Calculated properties

According to r2SCAN-D4//ωB97X-D3(BJ), the reaction Ni(O)H(g) → NiH(g) + O(g) (remark: not checked against measurements; a ground state's spin is unsure) has a bond strength (BDE, 0 K) of 3.54 eV.